Simulation summary

Formula, Space group, System, Functional, Remark, Migration barrier for diffusion in three dimensions (without zero-point energy) [eV], Migration barrier for diffusion in three dimensions (with zero-point energy from r2SCAN) [eV]
iridium monosilicide (IrSi), Pnma, "P diffusing interstitially, host Si pushed off its site and replaced by P in the relaxed initial state", r2SCAN+rVV10 on rescaled r2SCAN geometries, "not checked against measurements; the lowest interstitial has a host atom off its site, which may take a high barrier to reach; in the undisturbed crystal it would dissolve less, bind to vacancies more strongly and perhaps move faster; one hop wasn't confirmed by a DFT saddle, so a barrier may be higher", 1.73, 1.72
V2N, P-31m, F migration by the interstitial mechanism, r2SCAN+rVV10 on rescaled r2SCAN geometries, not checked against measurements; reaching this path from the most stable site may cost more, 2.13, 2.16
ditantalum nitride (Ta2N), P-31m, "P diffusing interstitially, host N pushed off its site and replaced by P in the relaxed initial state", r2SCAN+rVV10 on rescaled r2SCAN geometries, "not checked against measurements; the lowest interstitial has a host atom off its site, which may take a high barrier to reach; in the undisturbed crystal it would dissolve less, bind to vacancies more strongly and perhaps move faster; reaching this path from the most stable site may cost more", 3.34, 3.33
ruthenium dioxide (RuO2), P4_2/mnm, "N diffusing interstitially, host O pushed off its site and replaced by N in the relaxed initial state", RPBE on rescaled r2SCAN geometries, "not checked against measurements; run without spin, though r2SCAN would give the crystal moments", 1.29, 1.25
Zr, P63/mmc, F migration by the interstitial mechanism, PBEsol on rescaled r2SCAN geometries, not checked against measurements, 1.21, 1.21